We ran PBEsol+DMFT on the cobalt telluride CoTe5 in P2/m (at 2 GPa) and found that its largest local d moment surviving at long times in the paramagnet is 0.319 μB, its maximum short-time (τ = 0) d-shell moment is 1.349 μB and its quasiparticle mass enhancement factor m*/m_b is 1.256.
We ran PBEsol on ZnMg3O2S2 in C2 and found that its E_f is -1.75 eV per atom.
When Hf2AgCu intermetallic in P4/mmm is calculated with LDA+SOC, the average DOS within approximately ±0.2 eV of the Fermi level is 1.074 states/eV per atom and the mean Fermi velocity ⟨v_F⟩ is 4.005 10⁵ m/s.
We ran PBEsol on the copper silver aluminum selenide CuAgAl2Se4 in I-4 and found that its volume per atom is 22.7 Å^3/atom.
We ran r2SCAN on Ga2Ag2S3Se in C2 and found that its volume per atom is 22.3 Å^3/atom.
We ran PBEsol on the strontium chromium carbide SrCr2C2 in I4/mmm and found that its average DOS within approximately ±0.2 eV of the Fermi level is 0.881 states/eV per atom and its largest atomic spin magnetic moment is 0.000 μB.
When Al2GaP2Sb in I-4m2 is calculated with PBEsol, the average electron effective mass is 0.36 m_0.
We ran PET-MAD-S 1.6 (machine-learned potential) on the lithium silver boride Li6Ag2B in Fm-3m and found that its elastic constant C11 is 42.25 GPa, its elastic constant C12 is 17.44 GPa and its elastic constant C44 is -6.16 GPa.